Ru$_2$Co$_4$PtGe$_2$Si$_2$ (#156) | MACE-MPA-0 (machine-learned potential) (remark: doubtful: the cell and its end members may not have kept one structure) | formation energy referenced to the P3m1 phases of Ru$_2$Co$_5$Ge$_2$Si$_2$ and Ru$_2$Pt$_5$Ge$_2$Si$_2$ -31.20 meV per atom